First-principles data

Crystal, Symmetry, System, Theory, Calculated maximum bandgap in the neighbourhood of the Fermi energy [eV], Calculated occupied-unoccupied gap [eV], Total magnetization of the cell [μB], Highest spin moment of any atom [μB], measured
delafossite copper aluminum oxide, No. 166, "substitutional Ni on the Al site, 1/7 substitution", DFT-HSE06, 2.716, 0.000, 1, 1.649, -
Zn2SiO4 (zinc silicate), No. 164, "substitutional N on the O site (4-fold site), 12.5% N doping", DFT-HSE06, 3.234, 0.000, 1, 0.471, "undoped Zn2SiO4 (willemite, R-3): band gap = 5.4 eV"